Task: estimate the r2SCAN meta-GGA result for CaZrPd4P4 [C2/m].
Answer: shortest Ca nearest-neighbour distance 3.088 Å and maximum distance from Ca to its first-shell neighbors 3.218 Å

Task: estimate the DFT (PBE) result for CaV2O6 [C2/m].
Answer: shortest Ca nearest-neighbour distance 2.347 Å and maximum distance from Ca to its first-shell neighbors 2.376 Å